Calculated properties

methylated amorphous SiO2 (a model of SiOCH), with 2.8 Si-CH3 and 1.4 OH per nm², reaction O-H* + RuCpEt(CO)2 → O-RuEt(CO)2* + CpH (RuCpEt(CO)2 = dicarbonyl(cyclopentadienyl)(ethyl)ruthenium) at a full inhibitor layer of (dimethylamino)trimethylsilane (bound by SiMe3(NMe2) + H* → SiC3H9* + C2H7N; 0.7 per nm²), 1.45 nm² cell
functional: r2SCAN+rVV10
remark: one patch of a glass that a learned potential made; the slab may have a lower form
Bader charge of the reacting O atom at the transition state: -1.44 e
Bader charge of the reacting H atom at the transition state: 0.41 e
Bader charge of the reacting Ru atom at the transition state: 0.97 e
Bader charge of the reacting C atom at the transition state: -0.17 e

amorphous HfO2 with 6.7 OH/nm², reaction Ru(tmm)(CO)3 → Ru(tmm)(CO)2* + CO (Ru(tmm)(CO)3 = tricarbonyl(trimethylenemethane)ruthenium) at a full inhibitor layer of 3-hexyne (bound by hexyne + H* → C6H11*; 2.5 per nm²), less one molecule per cell,, 1.19 nm² of surface per supercell
functional: r2SCAN+rVV10
remark: one patch of a glass that a learned potential made
Bader charge of the reacting O atom at the transition state: -1.29 e
Bader charge of the reacting Ru atom at the transition state: 0.84 e
Bader charge of the reacting C atom at the transition state: 1.17 e

Cu native-oxide surrogate, Cu2O(100) with 5.6 bridging OH per square nanometer, reaction O-H* + MoCl5 → O-MoCl4* + HCl at a full inhibitor layer of butylphosphonic acid (bound by BuPO3H2 + OH* → PC4H10O3* + H2O; 5.6 per nm²), less one molecule per cell,, 1.43 nm² of surface per supercell
functional: r2SCAN+rVV10
remark: a surface atom is drawn up, over an unknown barrier; an unconfirmed saddle; the reference layer relaxed to a lower form
Bader charge of the reacting O atom at the transition state: -0.92 e
Bader charge of the reacting H atom at the transition state: 0.47 e
Bader charge of the reacting Mo atom at the transition state: 2.19 e
Bader charge of the reacting Cl atom at the transition state: -0.43 e

amorphous Al2O3 with 7.2 OH/nm², reaction O-H* + MoO2Cl2 → O-MoO2Cl* + HCl at a full inhibitor layer of ethanethiol (bound by EtSH + OH* → C2H5S* + H2O; 4.5 per nm²), 1.11 nm² of surface per supercell
functional: r2SCAN+rVV10
remark: an unconfirmed saddle; one patch of a glass that a learned potential made; the slab has a lower form
Bader charge of the reacting O atom at the transition state: -1.33 e
Bader charge of the reacting H atom at the transition state: 0.59 e
Bader charge of the reacting Mo atom at the transition state: 2.52 e
Bader charge of the reacting Cl atom at the transition state: -0.67 e

hydroxylated monoclinic ZrO2(-111) with 4.5 bridging OH nm⁻², reaction O-H* + SiMe2(NMe2)2 → O-SiMe2(NMe2)* + HNMe2 (SiMe2(NMe2)2 = bis(dimethylamino)dimethylsilane), 1.33 nm² of surface per supercell
functional: r2SCAN+rVV10
Bader charge of the reacting O atom at the transition state: -1.31 e
Bader charge of the reacting H atom at the transition state: 0.51 e
Bader charge of the reacting Si atom at the transition state: 3.02 e
Bader charge of the reacting N atom at the transition state: -1.38 e

a-TiO2 (4.1 OH/nm²) after the reaction O-H* + Ru(EtCp)2 → O-Ru(EtCp)* + EtCpH, reaction Ru(EtCp)* + H2 → RuH(EtCp)* + H* (with that H on an atom that held the fragment), 1.46 nm² of surface per supercell
functional: r2SCAN+rVV10
remark: one patch of a glass that a learned potential made
Bader charge of the reacting O atom at the transition state: -1.00 e
Bader charge of the reacting Ru atom at the transition state: 0.69 e